Calculated properties

| compound | space group | case | theory | remark | ΔH_f [eV/atom] |
|---|---|---|---|---|---|
| Re3S4Cl | P-1 | sheet, 1 layer | DFT (PBE) | doubtful: it includes the strain energy of another functional's geometry | -0.7 |
| BaSrZnAs2 | P3m1, trigonal | - | DFT-LDA | doubtful: it includes the strain energy of another functional's geometry | -0.9 |